DFT results

Compound & Space group & System & Theory & Remark & E_surf [J/m^2] \\
\hline
tetragonal CaMnIrGe2(100) surface & I-4m2 & film 4.0 angstroms in thickness & HISS & doubtful: it includes the strain energy of another functional's geometry & 1.07 \\
tetragonal AgCu2(110) surface & I4/mmm & film 9.6 angstroms in thickness & EAM (force field) & - & 1.15 \\